HfSe2Te4Zr2 (space group Cm) | r²SCAN+D3(BJ) | calculated band gap E_g 0.00 eV
B2BaBiO7Sb (space group R3) | AM05 (remark: doubtful: it includes the strain energy of another functional's geometry) | ΔE_f -2.03 eV/atom
CaHf2Ir2 (space group I4/mmm), Sc-on-Hf substitution, 1 out of 10 | r2SCAN | substitution energy E_sub 0.04 eV
AuBi2Cu5Sn4 (space group P3m1), neutral Sn-site vacancy (site 2 of 4), 36-atom supercell | HSE06 | electronic DOS in a window of about ±0.4 eV centered on the Fermi energy 0.330 states/eV per atom
ZrTi5C6 (space group P4/mmm), N substituting for C (site 3 of 4), 1 in 24 | PBEsol | electronic DOS in a window of about ±0.4 eV centered on the Fermi energy 0.168 states/eV per atom
AsBa2Ge2P3 (space group C2) | PBEsol | speed of sound (shear waves, polycrystal) 2.148 km/s | θ_D from elastic constants 241.7 K
Sr2TiAlO6 (space group Fm-3m), neutral Sr vacancy, 40-atom cell | r2SCAN | electronic DOS in a window of about ±0.4 eV centered on the Fermi energy 0.631 states/eV per atom
Ni5Pt2 (space group C2/m), (100) face, slab thickness = 7.9 Å | PBEsol | electronic DOS in a window of about ±0.2 eV centered on the Fermi energy 1.583 states/eV per atom | spin polarization P close to the Fermi level -68.03 % | largest atomic spin magnetic moment 0.846 μB
RhS4Sb3Se4 (space group C2/m) | rev-vdW-DF2 | electronic DOS in a window of about ±0.4 eV centered on the Fermi energy 0.399 states/eV per atom | RhSb3S8–RhSb3Se8 mixing energy (R-3m endmembers as reference) 4.530 meV/atom
AlTaTiW, slab cut parallel to the (110) plane, ~12 Å thick, outermost Al replaced by Cu | WC | WF 4.22 eV
Ti3VCN3 (space group R3m), (11-20) surface, 4.4 Å film | r2SCAN | electronic DOS in a window of about ±0.2 eV centered on the Fermi energy 0.510 states/eV per atom
CaGeN (space group P4/nmm), neutral Ge-on-Ca antisite, 24-atom cell, from the pure elements | r2SCAN | formation energy 4.27 eV